| Compound | Symmetry | Theory | ΔEf [eV atom⁻¹] | measured |
|---|---|---|---|---|
| monoclinic Ti3B | P2_1/m | DFT-r2SCAN | -0.43 | - |
| rhombohedral Sr3Lu(BO3)3 | R-3 | DFT-HSE06 | -3.04 | - |
| cubic ordered Cs4Te0.5S0.5 | Fm-3m | r2SCAN+rVV10 | -0.62 | - |
| Nb2MoO6 | P21/c | DFT-r2SCAN | -2.56 | - |
| Ti2CO2 | Pnnm | r2SCAN+rVV10 | -2.25 | - |
| orthorhombic W6B | Amm2 | DFT-r2SCAN | 0.03 | - |
| orthorhombic Ba2NiAs2 | Ccce | DFT-r2SCAN | -1.00 | - |
| monoclinic MnZr3N5 | C2/m | DFT-r2SCAN | -1.42 | - |
| orthorhombic indium oxyfluoride (InOF) | Pmmn | r2SCAN+rVV10 | -2.29 | - |
| hexagonal Cs2Na2Tc2O3(PO4)2 | P6_3/m | DFT-HSE06 | -2.01 | - |
| tetragonal Ta4V13W2CrB16 | I4/m | DFT-r2SCAN | -0.73 | - |
| monoclinic Sr2CoGaO5 | Cc | r2SCAN+U | -2.39 | - |
| orthorhombic YRhO3 | Pnma | r2SCAN+rVV10 | -2.50 | - |
| CuMnBO3 | P1 | r2SCAN+U | -1.86 | - |
| rhombohedral Hg4InAsSe4 | R3m | r2SCAN+rVV10 | -0.26 | - |
| monoclinic Sr2MgAlN3 | P2_1 | DFT-r2SCAN | -1.07 | - |
| TiSi2 | I4/mmm | DFT-r2SCAN | -0.32 | TiSi2 (orthorhombic, Fddd): formation enthalpy -42.9 kcal/mol |
| orthorhombic CuTaF8 | P2_12_12 | r2SCAN+rVV10 | -2.75 | - |
| rhombohedral Ni2RhPd2 | R-3m | DFT-r2SCAN | 0.02 | - |
| cubic AgBi3 | Im-3m | r2SCAN+rVV10 | 0.23 | - |
| monoclinic Li2RuTaO6 | Pc | DFT-r2SCAN | -2.19 | - |
| cubic VFeRuSi | F-43m | DFT-r2SCAN | -0.47 | - |
| triclinic Zn3FeO4 | P1 | r2SCAN+U | -1.62 | - |
| tetragonal MgVO2 | I4_1/amd | r2SCAN+U | -2.58 | - |
| BaAl3Ge | I4mm | DFT-r2SCAN | -0.33 | - |
| monoclinic Ca3Ga3As4 | C2/m | DFT-r2SCAN | -0.91 | - |
| monoclinic MgV2Se4 | C2/m | HSE06+D3 | -1.22 | - |
| cubic InGe | Fm-3m | DFT-r2SCAN | 0.21 | - |
| Re2Ru3Os2Ir5 | Amm2 | DFT-r2SCAN | -0.08 | - |
| tetragonal K4LiSn2N3 | P4_12_12 | DFT-r2SCAN | -0.26 | - |
| triclinic Zr2AgSi | P-1 | DFT-r2SCAN | -0.59 | - |
| monoclinic AuScTe3 | P2/m | r2SCAN+rVV10 | -0.62 | - |